Task: estimate the Boltzmann transport with scattering in proportion to the density of states (r2SCAN's bands fitted to HSE06's, with spin-orbit coupling) result for Cs$_2$NaNi$_3$RhTe$_6$ in #166 (temperature: 300, bands: hse06, doping: 19).
Answer: Seebeck coefficient with 10¹⁹ electrons per cm³ at 300 K, with scattering in proportion to the density of states -358 μV/K and Seebeck coefficient with 10¹⁹ holes per cm³ at 300 K, with scattering in proportion to the density of states 452 μV/K

Q: What does Boltzmann transport with scattering in proportion to the density of states (r2SCAN's bands fitted to HSE06's, with spin-orbit coupling) give for CaAl2Si2-type BaCd$_2$As$_2$ (temperature: 300, bands: hse06, doping: 19)?
A: The Seebeck coefficient with 10¹⁹ electrons per cm³ at 300 K, with scattering in proportion to the density of states is -26 μV/K and the Seebeck coefficient with 10¹⁹ holes per cm³ at 300 K, with scattering in proportion to the density of states is 92 μV/K.